DFT results

Crystal  System  Theory  Remark  Result
bare TiN (100) substrate  surface Ti atom (bonded to 5 N, and to Cl of the adsorbate; 0.1 Å below the adsorbate-free surface's top heavy atom; one of 5 alike) beside intact adsorbed Si2Cl6, coverage 0.86 × 10¹⁴ cm⁻²  r²SCAN+rVV10  partly dissociated, with a bond stretched by over 18%  length of the shortest titanium–nitrogen bond 2.06 angstrom; length of the longest titanium–nitrogen bond 2.13 angstrom; distance from surface Ti to the bonded Cl atom of the adsorbate 2.62 angstrom
a-InGaZnO₄ (6.9 OH/nm²)  Ti atom (in C6H18N3Ti; bonded to 3 N, and to 2 O of the surface) of the adsorbed product of the step O-H* + Ti(NMe2)4 → O-Ti(NMe2)3* + HNMe2, coverage 0.86 × 10¹⁴ cm⁻²  r²SCAN+rVV10  one small patch, and a learned potential made the glass; the surface is metastable, as it has a lower form; the product may have lower forms  length of the shortest titanium–nitrogen bond 1.90 angstrom; length of the longest titanium–nitrogen bond 2.23 angstrom; d_min(Ti_ads–O_surf) 1.90 angstrom; distance from Ti to the farthest surface O atom bonded to it 1.98 angstrom; height h above the top non-H atom of the adsorbate-free slab 0.9 angstrom